DFT results

| Formula | Space group | Functional | Remark | Energy of formation [eV/atom] |
|---|---|---|---|---|
| Co3PtGeSi3 | R3 | PW91 | doubtful: it includes the strain energy of another functional's geometry | -0.35 |
| Fe2Ni | I4/mmm | DFT-PBEsol | - | 0.00 |